Calculated properties

fluorite CeO2, +1.5% (111) biaxial strain by PET-OMat-S+D3(BJ) (machine-learned potential) => lowest zone-center optical phonon frequency (negative if imaginary) 259.8 cm^-1, κl,avg (300 K) 12.42 W/mK, κL perpendicular to c at 300 K 11.72 W/mK, lattice thermal conductivity parallel to c (300 K) 13.84 W/mK, Tr(κL)/3 at 300 K with zero isotopic mass variance 12.44 W/mK; vs experiment: unstrained CeO2 (Fm-3m): thermal conductivity 11.7 W/(m K) (320 K), thermal conductivity 11.5 W/(m K) (ceramic, 310.9 K, bulk density 6.20 g/cm3), thermal conductivity 11.7 W/(m K) (320 K, sample density 6.20 g/cm3)